DFT results

[r2SCAN+rVV10] amorphous GeSe2, reaction Ge-Se + H2O → Ge-OH + H-Se of one molecule with one Ge-Se bond, at one 2.41 Å bond picked for a low transition state, with the attacked Ge bonded to 4 Se, and the leaving Se to 2 Ge at an angle of 108° to the bond, at the transition state (remark: a learned potential made the glass; the highest of 2 saddles): Bader charge on Ge at the site of attack = 1.15 e, q_Bader(leaving Se) = -0.66 e, AIM charge on the oxygen atom from the reactant molecule = -1.25 e, AIM charge on the hydrogen atom being transferred = 0.62 e
[r2SCAN+rVV10] amorphous GeSe, reaction Ge-Ge + CH3OH → Ge-OCH3 + H-Ge of one molecule with one Ge-Ge bond, at one 2.52 Å bond picked for a low transition state and for a low product, with the attacked Ge bonded to 3 Se and 1 Ge, and the leaving Ge to 2 Se and 2 Ge at angles of 96°, 102° and 140° to the bond, in the product (remark: a learned potential made the glass): Bader charge on Ge at the site of attack = 1.32 e, q_Bader(leaving Ge) = 0.86 e, AIM charge on the oxygen atom from the reactant molecule = -1.19 e, AIM charge on the hydrogen atom being transferred = -0.27 e